DFT results

| Compound | Functional | Hf-N distance in the transition state (breaking bond) [Å] | Magnitude of the transition state's imaginary frequency (rigid slab) [cm-1] | Net Bader charge on the adsorbate in the transition state [e] | Zero-point correction to the forward barrier [eV] |
|---|---|---|---|---|---|
| surface reaction Hf(NH2)I_ads → HfI_ads + NH2_ads at the Hf/N-terminated (100) surface of HfN | rev-vdW-DF2 | 3.19 | 140 | -0.63 | -0.01 |